| Crystal | System | Functional | Remark | Initial-state Ga 1s core-level shift (CLS) from the mean Ga binding energy in the defect-free film [eV] | ΔE$_{B}$(Ga 1s, initial state) with respect to the same site in the defect-free cell [eV] |
|---|---|---|---|---|---|
| amorphous InGaZnO4 of low density (5.24 g/cm³) | Ga atom (bonded to 4 O; 3.20 Å from the defect) at interstitial H (charge -1; as a hydroxyl; nearest metals Ga at 2.6 Å, In at 2.7 Å, In at 2.7 Å, In at 2.9 Å and Zn at 3.0 Å) | DFT (r2SCAN) | not checked against measurements; a learned potential made the glass; metals trap two of the electrons, and in HSE06 such forms are almost never as stable as charge +1; includes a lasting rearrangement of the glass; without the cell's charged background, about 0.2 eV higher per unit of positive charge; with the core hole its sign may differ | 0.19 | 0.06 |